Computed values

| compound | space group | system | theory | remark | result |
|---|---|---|---|---|---|
| polar Pca2_1 ZrO2(001) slab between the B faces of two TiB2(0001) electrodes shorted together | - | 8-cation-layer monodomain film, abrupt interfaces, AlB2-type TiB2 electrodes strained to match, cubic fluorite as the polarization reference | HSE06 band edges on the r2SCAN+rVV10 line-up | this method missed its lab check | electron barrier (interface that the polarization points away from) 1.97 eV; electron barrier (interface that the polarization points toward) 2.64 eV; hole barrier (interface that the polarization points away from) 3.62 eV; hole barrier (interface that the polarization points toward) 2.95 eV |
| β-phase Si3N4(0001) at coverages of 6.0 NH2 nm⁻² and 6.0 NH nm⁻² | - | reaction N-ZrCl(NH2)2* + NH3 → N-Zr(NH2)3* + HCl (co-reactant's ligand exchange; following N-H* + ZrCl4 → N-ZrCl3* + HCl and then N-ZrCl3* + NH3 → N-ZrCl2(NH2)* + HCl and then N-ZrCl2(NH2)* + NH3 → N-ZrCl(NH2)2* + HCl; the grafted Zr is bonded to one N and three NH2 of the surface), slab area 1.50 nm² per cell | RPBE//r2SCAN+rVV10 | not checked against measurements | adsorption energy before reaction (negative if bound) -0.19 eV; reaction energy (from the separated reactants to the separated products) 1.58 eV; reaction energy (from the separated reactants to the separated products, at the best site found) 1.55 eV; reaction energy (from the separated reactants to the adsorbed products, before desorption) 0.22 eV; desorption energy of the gaseous product 1.36 eV |
| hydroxylated monoclinic ZrO2(-111), with 4.5 bridging OH per nm² | - | surface O atom (bonded to Zr, and to Si of the adsorbate; 0.4 Å above the adsorbate-free surface's top heavy atom) beside the adsorbed product of the step O-H* + SiH2Cl2 → O-SiH2Cl* + HCl, coverage 0.75 per nm² | HSE06 ΔSCF on r2SCAN+rVV10 geometries | its lab check passed, but had no case like this; the product may have lower forms | core-level O 1s binding energy (from the vacuum level of the adsorbate-free surface, calibrated to one measured line) 534.79 eV; core-level O 1s binding-energy shift (relative to the substrate's own line) 0.16 eV |
| zinc-blende gallium phosphide | F-43m | (Si_Ga + N_P) complex, charge 0, spin 1/2, about Cs symmetry, nucleus: Ga with 1 N at 2.12 Å and 3 P at 2.39 to 2.41 Å, 3.29 Å from the atom with the most spin | hybrid DFT (HSE06) | probably depends on the cell's size | net spin on the atom (in its Voronoi cell) 0.058 electrons; net s spin on the atom (in its PAW sphere) 0.014 electrons; net p spin on the atom (in its PAW sphere) 0.022 electrons; net d spin on the atom (in its PAW sphere) 0.002 electrons |